compound, space group, case, method, remark, result
monoclinic hafnium oxide, -, "(Sn_Hf–S_O) defect complex, net charge 0, at the O lattice position having 3 Hf atoms 2.04 to 2.14 Å away", DFT (r2SCAN), such values missed their lab check, initial-state O 1s binding-energy shift from the perfect crystal (one atom 5.0 Å from the defect's centre) -0.15 eV; initial-state O 1s binding-energy shift from the perfect crystal (one atom 5.3 Å from the defect's centre) 0.16 eV
HZO (HfZrO4), "Pc, no. 7", "(La_Zr–F_O) defect complex, polar orthorhombic, layer-by-layer Hf/Zr ordering on (001), defect charge 0, O site (nearest neighbors: 2 Zr at 2.04–2.16 Å, 1 Hf at 2.13 Å)", DFT (r2SCAN), such values missed their lab check, initial-state O 1s binding-energy shift from the perfect crystal (one atom 3.1 Å from the defect's centre) -0.29 eV; initial-state O 1s binding-energy shift from the perfect crystal (one atom 3.2 Å from the defect's centre) 0.03 eV; initial-state O 1s binding-energy shift from the perfect crystal (one atom 3.3 Å from the defect's centre) 0.02 eV; initial-state O 1s binding-energy shift from the perfect crystal (one atom 3.4 Å from the defect's centre) -0.03 eV; initial-state O 1s binding-energy shift from the perfect crystal (one atom 3.5 Å from the defect's centre) -0.14 eV; initial-state O 1s binding-energy shift from the perfect crystal (one atom 4.7 Å from the defect's centre) 0.20 eV
HfSiO4, I41/amd, "P on Si's site next to Si on Hf's site, charge -1", DFT (r2SCAN), such values missed their lab check, initial-state O 1s binding-energy shift from the perfect crystal (one atom 2.9 Å from the defect's centre) 0.59 eV; initial-state O 1s binding-energy shift from the perfect crystal (one atom 3.0 Å from the defect's centre) -1.45 eV; initial-state O 1s binding-energy shift from the perfect crystal (one atom 3.1 Å from the defect's centre) 0.31 eV; initial-state O 1s binding-energy shift from the perfect crystal (one atom 3.7 Å from the defect's centre) 0.04 eV; initial-state O 1s binding-energy shift from the perfect crystal (one atom 3.8 Å from the defect's centre) -0.15 eV
cubic Sc2O3, Ia-3, "Al on Sc's site next to interstitial H, charge +1, on the Sc site with 6 O at 2.12 Å", DFT (r2SCAN), such values missed their lab check, initial-state O 1s binding-energy shift from the perfect crystal (one atom 1.1 Å from the defect's centre) 1.69 eV; initial-state O 1s binding-energy shift from the perfect crystal (one atom 1.8 Å from the defect's centre) 0.13 eV; initial-state O 1s binding-energy shift from the perfect crystal (one atom 2.1 Å from the defect's centre) 0.09 eV; initial-state O 1s binding-energy shift from the perfect crystal (one atom 2.4 Å from the defect's centre) 0.07 eV; initial-state O 1s binding-energy shift from the perfect crystal (one atom 2.6 Å from the defect's centre) 0.19 eV; initial-state O 1s binding-energy shift from the perfect crystal (one atom 2.8 Å from the defect's centre) 0.51 eV
sapphire (alumina), -, "(Hf_Al–C_O) defect complex, defect charge of +1", DFT (r2SCAN), such values missed their lab check, initial-state O 1s binding-energy shift from the perfect crystal (one atom 2.1 Å from the defect's centre) 0.17 eV; initial-state O 1s binding-energy shift from the perfect crystal (one atom 2.2 Å from the defect's centre) 0.53 eV; initial-state O 1s binding-energy shift from the perfect crystal (one atom 2.3 Å from the defect's centre) 0.59 eV; initial-state O 1s binding-energy shift from the perfect crystal (one atom 2.4 Å from the defect's centre) 0.75 eV; initial-state O 1s binding-energy shift from the perfect crystal (one atom 2.5 Å from the defect's centre) 1.81 eV; initial-state O 1s binding-energy shift from the perfect crystal (one atom 2.9 Å from the defect's centre) 0.22 eV
tetragonal germanium dioxide, -, "(Sb_Ge–F_O) defect complex, defect charge of 0", DFT (r2SCAN), such values missed their lab check, initial-state O 1s binding-energy shift from the perfect crystal (mean over 2 atoms 2.8 Å from the defect's centre) 0.02 eV; initial-state O 1s binding-energy shift from the perfect crystal (one atom 3.2 Å from the defect's centre) 0.01 eV; initial-state O 1s binding-energy shift from the perfect crystal (mean over 2 atoms 3.3 Å from the defect's centre) 0.04 eV; initial-state O 1s binding-energy shift from the perfect crystal (one atom 3.4 Å from the defect's centre) 0.00 eV; initial-state O 1s binding-energy shift from the perfect crystal (one atom 4.3 Å from the defect's centre) 0.40 eV
bixbyite indium oxide, -, "(O_i–Ti_In) defect complex, net charge +1, at the In lattice position having 6 O atoms 2.13 to 2.23 Å away", DFT (r2SCAN), such values missed their lab check, initial-state O 1s binding-energy shift from the perfect crystal (one atom 1.0 Å from the defect's centre) 2.27 eV; initial-state O 1s binding-energy shift from the perfect crystal (one atom 1.5 Å from the defect's centre) 2.70 eV; initial-state O 1s binding-energy shift from the perfect crystal (mean over 2 atoms 2.1 Å from the defect's centre) 0.45 eV; initial-state O 1s binding-energy shift from the perfect crystal (one atom 2.2 Å from the defect's centre) 0.38 eV; initial-state O 1s binding-energy shift from the perfect crystal (one atom 2.7 Å from the defect's centre) 0.39 eV; initial-state O 1s binding-energy shift from the perfect crystal (one atom 2.9 Å from the defect's centre) 0.47 eV
β-gallium oxide, -, "(Li_Ga–C_O) defect complex, q = +2 e, on the O site with 3 Ga neighbours at 1.84 to 1.94 Å, the O site with 4 Ga neighbours at 1.87 to 2.07 Å and the Ga site with 6 O neighbours at 1.94 to 2.08 Å", DFT (r2SCAN), such values missed their lab check, initial-state O 1s binding-energy shift from the perfect crystal (one atom 3.5 Å from the defect's centre) 1.14 eV; initial-state O 1s binding-energy shift from the perfect crystal (one atom 4.2 Å from the defect's centre) 0.68 eV
C-type yttrium oxide, -, "(Hf_Y–Al_Y) defect complex, charge state +1, Y site with 6 O neighbours at 2.25–2.33 Å and Y site with 6 O neighbours at 2.28 Å", DFT (r2SCAN), such values missed their lab check, initial-state O 1s binding-energy shift from the perfect crystal (one atom 3.6 Å from the defect's centre) 0.44 eV; initial-state O 1s binding-energy shift from the perfect crystal (one atom 3.9 Å from the defect's centre) 0.31 eV; initial-state O 1s binding-energy shift from the perfect crystal (one atom 4.0 Å from the defect's centre) 0.31 eV
monoclinic zirconia, -, "(Hf_Zr–Ca_Zr) defect complex, defect charge of -2", DFT (r2SCAN), such values missed their lab check, initial-state O 1s binding-energy shift from the perfect crystal (one atom 1.0 Å from the defect's centre) -0.72 eV; initial-state O 1s binding-energy shift from the perfect crystal (one atom 2.2 Å from the defect's centre) -0.32 eV; initial-state O 1s binding-energy shift from the perfect crystal (one atom 2.4 Å from the defect's centre) -0.81 eV; initial-state O 1s binding-energy shift from the perfect crystal (one atom 2.5 Å from the defect's centre) -0.33 eV; initial-state O 1s binding-energy shift from the perfect crystal (one atom 2.8 Å from the defect's centre) -0.33 eV; initial-state O 1s binding-energy shift from the perfect crystal (one atom 2.9 Å from the defect's centre) -0.56 eV
wurtzite BeO, P63mc, "B on Be's site, charge -1", DFT (r2SCAN), such values missed their lab check, "initial-state O 1s binding-energy shift from the perfect crystal (mean over 2 atoms 1.5 Å from the defect's centre) -0.27 eV; initial-state O 1s binding-energy shift from the perfect crystal (one atom 1.6 Å from the defect's centre) 0.15 eV; initial-state O 1s binding-energy shift from the perfect crystal (one atom 2.6 Å from the defect's centre, the lower in value of 2 sorts there) -2.10 eV; initial-state O 1s binding-energy shift from the perfect crystal (mean over 2 atoms 2.6 Å from the defect's centre, the higher in value of 2 sorts there) -0.64 eV; initial-state O 1s binding-energy shift from the perfect crystal (one atom 2.7 Å from the defect's centre) -1.01 eV; initial-state O 1s binding-energy shift from the perfect crystal (mean over 2 atoms 3.6 Å from the defect's centre) -0.97 eV"